Simulation summary

1. Zr3TiSe2Te6 (P2/m): DFT (LDA) density of states within about 0.4 eV of the Fermi energy 0.388 states/eV per atom
2. sodium calcium tin chloride Na2CaSnCl6 (R3, #146): DFT-r2SCAN ΔH_f -1.98 eV atom⁻¹
3. In3Ga5P2As6 (R3m), +3.6% shear strain between [1-100] and [0001]: GW (G0W0 from r2SCAN) calculated minimum direct band gap 0.760 eV
4. rubidium calcium magnesium antimonide Rb2CaMgSb2 (P-4m2, #115): DFT-PBEsol cell volume per atom 36.2 Å³/atom